r2SCAN run on TiPdIn2 (space group P4/mmm) finished: resistivity times mean free path along worst axis = 17.8 ×10⁻¹⁶ Ω m²
r2SCAN run on In2Ga (space group C2/m, #12) finished: resistivity times mean free path along worst axis = 8.59 ×10⁻¹⁶ Ω m²